First-principles data

Compound, Space group, Case, Theory, Remark, Result
rhombohedral BiO3Y, #161, Ga interstitial, "r²SCAN, against HSE06's band edges", -, distance of the deepest charge transition level from the closer band edge 1.89 eV
monoclinic Cu2GeHgS3Te, #8, substitutional Mo impurity at the Cu site, "r²SCAN, against HSE06's band edges", -, distance of the deepest charge transition level from the closer band edge 0.21 eV; photon energy ħω_max at the maximum of the defect emission band 0.47 eV; classical capture barrier 0.33 eV
monoclinic IrN2, #14, Al interstitial, "r²SCAN, against HSE06's band edges", -, distance of the deepest charge transition level from the closer band edge 0.54 eV
tetragonal As4CdGe2Mg, #82, H interstitial, "r²SCAN+rVV10, against HSE06's band edges", -, distance of the deepest charge transition level from the closer band edge 0.21 eV; donor CTL below the CB minimum 0.21 eV; EA − EV 0.91 eV; formation energy of interstitial H⁺ with the Fermi level at the valence band maximum 0.92 eV
monoclinic Ru2S3Se, #4, substitutional Bi impurity at the Ru site, "r²SCAN, against HSE06's band edges", -, distance of the deepest charge transition level from the closer band edge 0.72 eV
ScGa7N8, Cm, interstitial Sc, "r²SCAN, against HSE06's band edges", -, distance of the deepest charge transition level from the closer band edge 0.87 eV
monteponite (CdO), -, As interstitial, a hydrogen-like model (on r²SCAN's band mass), a hydrogen-like estimate, distance of the deepest charge transition level from the closer band edge 0.17 eV
GaN, -, Al interstitial, "r²SCAN, against HSE06's band edges", -, distance of the deepest charge transition level from the closer band edge 0.66 eV
stannite-type CuInS4Zn2, -, substitutional Li impurity at the In site, "r²SCAN, against HSE06's band edges", -, distance of the deepest charge transition level from the closer band edge 0.79 eV; photon energy ħω_max at the maximum of the defect emission band 1.12 eV; classical capture barrier 2.39 eV
AgTaP2O6(P2O7), P212121, interstitial Be, "r²SCAN, against HSE06's band edges", -, distance of the deepest charge transition level from the closer band edge 1.52 eV
rhombohedral Bi3InTe6, #160, substitutional Sb impurity at the Te site, "r²SCAN+rVV10, against HSE06's band edges", -, distance of the deepest charge transition level from the closer band edge 0.07 eV; donor CTL below the CB minimum 0.42 eV; EA − EV of the dopant 0.07 eV
V2O5, C2/m, Si on V's site, "r²SCAN+rVV10, against HSE06's band edges", -, distance of the deepest charge transition level from the closer band edge 1.51 eV; donor CTL below the CB minimum 1.63 eV; EA − EV 1.85 eV; classical capture barrier 0.19 eV; acceptor-related emission peak energy 0.86 eV
triclinic O8SeTe3, #2, substitutional Ni impurity at the Te site, "r²SCAN+rVV10, against HSE06's band edges", -, distance of the deepest charge transition level from the closer band edge 1.25 eV
orthorhombic GeMg2O4, #62, substitutional Li impurity at the Mg site, "r²SCAN, against HSE06's band edges", -, distance of the deepest charge transition level from the closer band edge 1.76 eV; EA − EV of the dopant 1.76 eV
KNaSe, Pnma, As on Se's site, "r²SCAN+rVV10, against HSE06's band edges", -, distance of the deepest charge transition level from the closer band edge 1.31 eV; donor CTL below the CB minimum 2.57 eV; EA − EV of the dopant 1.80 eV
tetragonal HfO4Sr2, #138, substitutional Na impurity at the Sr site, "r²SCAN, against HSE06's band edges", -, distance of the deepest charge transition level from the closer band edge 1.13 eV; EA − EV 1.13 eV; classical capture barrier 1.90 eV; acceptor-related emission peak energy 3.06 eV